First-principles data

V2AlC(0001) on tetragonal PbTiO3(100) | r2SCAN+rVV10 with HSE06 band edges (remark: this method failed a lab check: a barrier's change between two metals on one substrate) | electron injection barrier: 0.18 eV | hole injection barrier: 2.67 eV
TiCo2 on top of ZnO(10-10) | r2SCAN with HSE06 band edges (remark: this method failed its lab check) | electron injection barrier: -0.28 eV | hole injection barrier: 2.78 eV